Formula  System  Theory  Remark  Result
amorphous In-Ga mixed oxide with a molar In-to-Ga ratio of 1:2  Ga atom (bonded to 5 O at 1.80 to 2.34 Å), melt-quench model no. 2, without defects  LAK on r2SCAN geometries  such values missed their lab check; a learned potential made the glass; the sign means little, as η is near 1  ⁷¹Ga C_Q 24.1 MHz
amorphous InGaZnO_x (In/Ga/Zn molar ratio 1/3/6)  Ga atom (bonded to 4 O at 1.84 to 1.87 Å), melt-quench model no. 1, without defects  HSE06 on r2SCAN geometries  such values missed their lab check; a learned potential made the glass  ⁷¹Ga C_Q 12.6 MHz
amorphous InGaZnO_x (In/Ga/Zn molar ratio 1/3/2)  Ga atom (bonded to 4 O at 1.80 to 1.89 Å), melt-quench model no. 3, without defects  LAK on r2SCAN geometries  such values missed their lab check; a learned potential made the glass  ⁷¹Ga C_Q 22.2 MHz
a-InGaZnO₄ (low density, 5.24 g/cc)  Ga atom (bonded to 4 O at 1.80 to 1.93 Å), melt-quench model no. 3, without defects  LAK on r2SCAN geometries  such values missed their lab check; a learned potential made the glass  ⁷¹Ga C_Q 19.2 MHz
amorphous InGaZnO_x (In/Ga/Zn molar ratio 1/4/1)  Ga atom (bonded to 4 O at 1.84 to 1.89 Å) (the higher in coupling of 2 such), melt-quench model no. 2, without defects  r2SCAN with semicore states  such values missed their lab check; a learned potential made the glass  ⁷¹Ga C_Q -17.3 MHz
amorphous InGaZnO_x (In/Ga/Zn molar ratio 1/1/2)  Ga atom (bonded to 5 O; 3.54 Å from the defect) at interstitial H (charge -1; as a hydroxyl; nearest metals Zn at 2.5 Å, In at 2.6 Å, Zn at 2.6 Å, Zn at 2.9 Å and Zn at 3.0 Å)  DFT-r2SCAN  such values missed their lab check; a learned potential made the glass; it may ionize in a larger cell; metals trap two of the electrons, and in HSE06 such forms are almost never as stable as charge +1; includes a lasting rearrangement of the glass  ⁷¹Ga C_Q 20.8 MHz; asymmetry η_Q of the quadrupole coupling tensor 0.08
amorphous InGaZnO_x (In/Ga/Zn molar ratio 3/1/1)  Ga atom (bonded to 4 O at 1.82 to 1.85 Å), melt-quench model no. 4, without defects  r2SCAN with semicore states  such values missed their lab check; a learned potential made the glass  ⁷¹Ga C_Q 11.7 MHz
amorphous In-Ga mixed oxide with a molar In-to-Ga ratio of 3:1  Ga atom (bonded to 4 O at 1.86 to 1.97 Å), melt-quench model no. 2, without defects  r2SCAN with semicore states  such values missed their lab check; a learned potential made the glass; the sign means little, as η is near 1  ⁷¹Ga C_Q 32.9 MHz
amorphous In-Ga oxide (In:Ga = 1:5)  Ga atom (bonded to 4 O; 3.49 Å from the defect) at interstitial H (charge -1; as H on metal; nearest metals Ga at 1.7 Å, In at 2.0 Å, Ga at 3.1 Å, Ga at 3.2 Å and Ga at 3.2 Å)  LAK on r2SCAN geometries  such values missed their lab check; a learned potential made the glass; usually not the lowest form at this charge; includes a lasting rearrangement of the glass  ⁷¹Ga C_Q 27.9 MHz
amorphous Ga₂O₃  Ga atom (bonded to 4 O at 1.78 to 1.88 Å), melt-quench model no. 2, without defects  DFT-r2SCAN  such values missed their lab check; a learned potential made the glass  ⁷¹Ga C_Q 22.3 MHz; asymmetry η_Q of the quadrupole coupling tensor 0.27
amorphous In-Ga mixed oxide with a molar In-to-Ga ratio of 1:1  Ga atom (bonded to 4 O; 2.21 Å from the defect) at interstitial H (charge -1; as H on metal; nearest metals Ga at 1.7 Å, Ga at 2.2 Å, In at 2.3 Å, In at 2.9 Å and Ga at 3.1 Å)  HSE06 on r2SCAN geometries  such values missed their lab check; a learned potential made the glass; usually not the lowest form at this charge; includes a lasting rearrangement of the glass  ⁷¹Ga C_Q 25.1 MHz
amorphous InGaZnO_x (In/Ga/Zn molar ratio 4/2/3)  Ga atom (bonded to 4 O at 1.81 to 1.90 Å), melt-quench model no. 6, without defects  DFT-r2SCAN  such values missed their lab check; a learned potential made the glass; the sign means little, as η is near 1  ⁷¹Ga C_Q -19.1 MHz; asymmetry η_Q of the quadrupole coupling tensor 0.98